## Ba3Au gate on amorphous HfO2
DFT (r2SCAN) results
remark: a learned potential made the glass; this method failed a lab check: effective work function on HfO₂
effective work function: 3.254 eV

## Tl3Ni gate on amorphous SiO2
DFT (r2SCAN) results
remark: a learned potential made the glass
effective work function: 3.691 eV
work function of the parted electrode: 3.569 eV
unrelaxed work of separation: 0.088 J/m²

## Mo3Al on amorphous ZrO2
DFT (r2SCAN) results
remark: a learned potential made the glass; this method failed a lab check: effective work function on HfO₂
effective work function: 3.938 eV

## largely disordered Pt3Zr gate on amorphous ZrO2, interfacial oxygen 2 nm⁻²
DFT (r2SCAN) results
remark: a learned potential made the glass; this method failed its lab check
effective work function: 4.360 eV

## Ru3Zn gate on amorphous SiO2
DFT (r2SCAN) results
remark: a learned potential made the glass
effective work function: 4.115 eV
work function of the parted electrode: 4.301 eV
unrelaxed work of separation: 0.522 J/m²

## CaTi gate on amorphous ZrO2
DFT (r2SCAN) results
remark: a learned potential made the glass; this method failed a lab check: effective work function on HfO₂
effective work function: 3.563 eV

## crystalline CrRu on amorphous ZrO2 with 4.5 O/nm² between them
DFT (r2SCAN) results
remark: a learned potential made the glass; this method failed its lab check
effective work function: 4.256 eV

## Pd3Hf gate on amorphous Al2O3
DFT (r2SCAN) results
remark: a learned potential made the glass; this method failed a lab check: effective work function on HfO₂
effective work function: 4.389 eV

## V3Zr gate on amorphous SiO2
DFT (r2SCAN) results
remark: a learned potential made the glass
effective work function: 3.740 eV
work function of the parted electrode: 3.414 eV
unrelaxed work of separation: 2.540 J/m²

## RuZr gate on amorphous SiO2
DFT (r2SCAN) results
remark: a learned potential made the glass
effective work function: 3.738 eV
work function of the parted electrode: 3.303 eV

## crystalline Rh gate on amorphous HfO2
DFT (r2SCAN) results
remark: a learned potential made the glass; this method failed its lab check
effective work function: 4.866 eV

## crystalline Pt3Ti gate on amorphous Al2O3, interfacial oxygen 7 nm⁻²
DFT (r2SCAN) results
remark: a learned potential made the glass; this method failed its lab check
effective work function: 6.213 eV